{"compound": "fluorinated wurtzite ZnO(10-10), with 11.9 F per nm²", "system": "surface O atom (bonded to 2 Zn, and to Al of the adsorbate; 1.6 Å below the adsorbate-free surface's top heavy atom) beside reacted AlCl3 (split into AlCl2 (on F and O) and Cl (on Zn)), coverage 0.75 per nm²", "method": "HSE06 ΔSCF on r2SCAN+rVV10 geometries", "remark": "its lab check passed, but had no case like this; the surface is metastable, as it has a lower form; other products may be lower", "core-level O 1s binding energy (from the vacuum level of the adsorbate-free surface, calibrated to one measured line) [eV]": 537.67, "core-level O 1s binding-energy shift (relative to the substrate's own line) [eV]": 0.43}
{"compound": "hydroxylated α-Al2O3(1-102), with 4.1 terminal OH and 4.1 bridging OH per nm²", "system": "O atom (in C5H7O2; bonded to C, and to Al of the surface; accepting an H bond from O; O-C 1.28 Å, O-surface Al 1.86 Å) of reacted acetylacetone (enol) (split into C5H7O2 (on Al) and H (on O)), coverage 0.82 per nm²", "method": "HSE06 ΔSCF on r2SCAN+rVV10 geometries", "remark": "other products may be lower", "core-level O 1s binding energy (from the vacuum level of the adsorbate-free surface, calibrated to one measured line) [eV]": 536.89, "core-level O 1s binding-energy shift (relative to the substrate's own line) [eV]": 1.13}
{"compound": "non-crystalline HfO₂ carrying 6.7 OH per nm² of surface", "system": "surface O atom (bonded to H and Hf, and to Al of the adsorbate; donating an H bond to O; 0.2 Å below the adsorbate-free surface's top heavy atom) beside the adsorbed product of the step O-AlMe2* + H2O → O-AlMe(OH)* + CH4 (earlier: AlMe3 monomer binds at O-H and loses Me as CH4), adsorbed at a surface density of 0.84 × 10¹⁴ per cm²", "method": "HSE06 ΔSCF on r2SCAN+rVV10 geometries", "remark": "its lab check passed, but had no case like this; one small patch, and a learned potential made the glass; the product may have lower forms", "core-level O 1s binding energy (from the vacuum level of the adsorbate-free surface, calibrated to one measured line) [eV]": 536.28, "core-level O 1s binding-energy shift (relative to the substrate's own line) [eV]": 1.93}
{"compound": "W(110), with half a layer of O in threefold hollows (2×1)", "system": "surface O atom (bonded to 3 W, and to Ti of the adsorbate; 0.1 Å above the adsorbate-free surface's top heavy atom; one of 2 alike) beside the adsorbed product of the step Ti(NMe2)4 → Ti(NMe2)3* + NMe2*, coverage 0.88 per nm²", "method": "r2SCAN ΔSCF on r2SCAN+rVV10 geometries", "remark": "its lab check passed, but had no case like this; the product may have lower forms", "core-level O 1s binding energy (from the Fermi level, calibrated to one measured line) [eV]": 531.03}
{"compound": "α-cristobalite SiO2(101) with 4.9 OCH3 per nm²", "system": "surface O atom (bonded to C and Si, and to Hf of the adsorbate; 0.8 Å below the adsorbate-free surface's top heavy atom) beside intact adsorbed HfCl4, coverage 0.61 per nm²", "method": "HSE06 ΔSCF on r2SCAN+rVV10 geometries", "remark": "its lab check passed, but had no case like this", "core-level O 1s binding energy (from the vacuum level of the adsorbate-free surface, calibrated to one measured line) [eV]": 538.07, "core-level O 1s binding-energy shift (relative to the substrate's own line) [eV]": 1.27}
{"compound": "adsorbate-free Ta (110) facet", "system": "O atom (bonded to H and C, and to Ta of the surface) of intact adsorbed acetylacetone (enol), adsorbed at a surface density of 0.81 × 10¹⁴ per cm²", "method": "RPBE ΔSCF on r2SCAN+rVV10 geometries", "remark": "its lab check passed, but had no case like this", "core-level O 1s binding energy (from the Fermi level, calibrated to one measured line) [eV]": 533.57}
{"compound": "pristine β-Ga₂O₃(010)", "system": "surface O atom (bonded to 2 Ga, and to Zn of the adsorbate; 0.1 Å below the adsorbate-free surface's top heavy atom) beside reacted ZnEt2 (split into C2H5Zn (on Ga and O) and C2H5 (on Ga)), adsorbed at a surface density of 0.73 × 10¹⁴ per cm²", "method": "PBEsol ΔSCF on r2SCAN+rVV10 geometries", "remark": "its lab check passed, but had no case like this; the surface is metastable, as it has a lower form; other products may be lower", "core-level O 1s binding energy (from the vacuum level of the adsorbate-free surface, calibrated to one measured line) [eV]": 536.58, "core-level O 1s binding-energy shift (relative to the substrate's own line) [eV]": 0.15}
{"compound": "clean (1̄11)-oriented monoclinic ZrO₂ surface", "system": "surface O atom (bonded to 3 Zr, and to Si of the adsorbate; 0.4 Å below the adsorbate-free surface's top heavy atom) beside intact adsorbed Si(OEt)4, adsorbed at a surface density of 0.75 × 10¹⁴ per cm²", "method": "r2SCAN ΔSCF on r2SCAN+rVV10 geometries", "remark": "its lab check passed, but had no case like this", "core-level O 1s binding energy (from the vacuum level of the adsorbate-free surface, calibrated to one measured line) [eV]": 535.91, "core-level O 1s binding-energy shift (relative to the substrate's own line) [eV]": 0.76, "initial-state part of the O 1s shift (relative to the substrate's own line) [eV]": 0.19, "final-state (screening) part of the O 1s shift (relative to the substrate's own line) [eV]": 0.57}
{"compound": "surface-hydroxylated anatase TiO₂(001) (4.7 OH_t/nm²)", "system": "surface O atom (bonded to 2 Ti; 1.5 Å below the adsorbate-free surface's top heavy atom) beside intact adsorbed TiCl4, adsorbed at a surface density of 0.78 × 10¹⁴ per cm²", "method": "PBEsol ΔSCF on r2SCAN+rVV10 geometries", "remark": "its lab check passed, but had no case like this; the real surface's full reconstruction is left out; a bond of the surface opens", "core-level O 1s binding energy (from the vacuum level of the adsorbate-free surface, calibrated to one measured line) [eV]": 535.43, "core-level O 1s binding-energy shift (relative to the substrate's own line) [eV]": -0.26}
{"compound": "NH₂/H-terminated Si(100)-(2×1) (one of each per dimer, all NH₂ on the same side of the dimer row)", "system": "O atom (bonded to 2 Si of the surface; O-surface Si 1.63 to 1.71 Å) of reacted RuO4 (split into ORu (on Si) and 3 × O (on Si)), adsorbed at a surface density of 0.85 × 10¹⁴ per cm²", "method": "PBEsol ΔSCF on r2SCAN+rVV10 geometries", "remark": "its lab check passed, but had no case like this; other products may be lower", "core-level O 1s binding energy (from the vacuum level of the adsorbate-free surface, calibrated to one measured line) [eV]": 535.04}
{"compound": "amorphous Al₂O₃ MIM capacitor with Pt(111) electrodes", "system": "O atom (bonded to 2 Al at 1.74 to 1.75 Å and 1 Pt at 2.07 Å; 1.9 Å into the amorphous Al2O3 from the electrode's outer plane) in a stack", "method": "r2SCAN ΔSCF", "remark": "atoms' shifts narrowly missed their lab check; one small model of the interface; the oxide's binding energies are probably too high", "core-level O 1s binding energy (from the Fermi level, calibrated to one measured line) [eV]": 529.59}
{"compound": "AlN(101̄0) (clean surface)", "system": "O atom (bonded to 3 Al of the surface) of reacted W(CO)6 (split into C6O5W (on Al and N) and O (on Al)), adsorbed at a surface density of 1.08 × 10¹⁴ per cm²", "method": "r2SCAN ΔSCF on r2SCAN+rVV10 geometries", "remark": "its lab check passed, but had no case like this; other products may be lower", "core-level O 1s binding energy (from the vacuum level of the adsorbate-free surface, calibrated to one measured line) [eV]": 536.29}
{"compound": "adsorbate-free Ru (0001) facet", "system": "O atom (bonded to C, and to Ru of the surface; one of 3 alike) of intact adsorbed Cr(CO)6, adsorbed at a surface density of 0.99 × 10¹⁴ per cm²", "method": "PBEsol ΔSCF on r2SCAN+rVV10 geometries", "remark": "its lab check passed, but had no case like this; at best metastable, as a reacted form is lower", "core-level O 1s binding energy (from the Fermi level, calibrated to one measured line) [eV]": 530.98}
{"compound": "adsorbate-free Co (0001) facet", "system": "O atom (in C5MoO5; bonded to C, and to Co of the surface; one of 2 alike) of the adsorbed product of the step Mo(CO)6 → Mo(CO)5* + CO*, adsorbed at a surface density of 1.19 × 10¹⁴ per cm²", "method": "PBEsol ΔSCF on r2SCAN+rVV10 geometries", "remark": "its lab check passed, but had no case like this; the product may have lower forms", "core-level O 1s binding energy (from the Fermi level, calibrated to one measured line) [eV]": 531.05}